Calculated properties

At the r²SCAN level, RbK5P2 (space group P3m1) shows a volume of 35.8 Å³ per atom.
According to BEEF-vdW, Zr₄Co₇Ge₃Si₃ (space group R3m, #160) has a density of states within about 0.4 eV of the Fermi level of 0.540 states/eV per atom.
According to HSE, the (11-20) surface of hcp Au (space group P63/mmc) (8.5 Å film) (remark: doubtful: it includes the strain energy of another functional's geometry) has a surface energy of 0.89 J/m². Experimentally, Au (Fm-3m) has a mean surface energy of 1.4 J/m² (solid-vapor).
At the r²SCAN level, a neutral V vacancy (next to 7 V and 1 Zn) in V7Zn (space group R-3m) (32-atom cell) shows a density of states within about 0.4 eV of the Fermi level of 1.162 states/eV per atom.
According to OFR2, a Cd dopant on a Ga site in IrPdCuGa (space group F-43m, #216) (substituted fraction x = 1/8) has a density of states within about 0.4 eV of the Fermi level of 0.511 states/eV per atom.
At the GGA-PBEsol level, a Te dopant on a Se site in rock-salt tin monoselenide (substituted fraction x = 1/16) shows a lattice constant a of 5.967 Å, a mean distance from the doped site to its 6 nearest neighbours of 3.058 Å and a change in volume per atom of 1.125 %.
At the DFT-LDA level, a neutral Ir vacancy in Ba₂IrMnO₆ (space group Fm-3m, #225) (periodic cell with 40 atoms) shows a density of states within about 0.4 eV of the Fermi level of 0.770 states/eV per atom, a spin polarisation near the Fermi level of 41.11 %, a net spin moment of the cell of 11.86 μB and a largest spin moment on one atom of 3.195 μB.
At the GGA-PBEsol level, a neutral P-on-Cd antisite in BaCdP2O7 (space group P-1) (44-atom cell) shows a net spin moment of the cell of 1 μB and a largest spin moment on one atom of 0.264 μB.
According to HSE, the (100) surface plane of Ag₈In₃ (space group C2/m, #12) (d_slab = 4.5 Å) (remark: doubtful: it includes the strain energy of another functional's geometry) has a surface energy of 0.86 J/m².
At the DFT-LDA level, the (010) surface plane of Ge₂Si₂C (space group Cm, #8) (d_slab = 5.4 Å) shows a density of states within about 0.2 eV of the Fermi level of 0.457 states/eV per atom.
At the HSE level, HfPtZn (space group P-62m, #189) shows a density of states within about 0.4 eV of the Fermi level of 0.486 states/eV per atom, a shear modulus (Hill average) of 59.09 GPa, a Young's modulus (Hill average) of 158.2 GPa, an elastic constant C11 of 247.2 GPa, an elastic constant C12 of 136.9 GPa and an elastic constant C13 of 132.2 GPa.
According to HISS, the (11-20) surface plane of Ge₅SSe₃Te (space group R3m, #160) (d_slab = 4.0 Å) has a calculated band gap of 1.71 eV.